boron nitride (BN) [Fmm2, no. 42] by non-SCC DFTB+LJ (tight binding) (remark: doubtful: it includes the strain energy of another functional's geometry) -> relative total energy (P63/mmc phase taken as zero) 3.22 meV atom⁻¹